Q: What does r2SCAN+U give for triclinic Mn<sub>2</sub>Li<sub>3</sub>O<sub>5</sub> (P-1, triclinic)?
A: The mean Bader basin volume (Li) is 2.9 Å³, the mean Bader basin volume (Mn) is 7.1 Å³ and the mean Bader basin volume (O) is 12.7 Å³.

Q: What does r2SCAN+rVV10 give for rhombohedral Bi<sub>2</sub>AuAs (R3m, rhombohedral)?
A: The field gradient Vzz (As) is 4.25 ×10²¹ V/m², the field gradient's asymmetry (As) is 0.00, the quadrupole coupling size (As) is 32.0 MHz and the highest NQR line (As) is 16.0 MHz.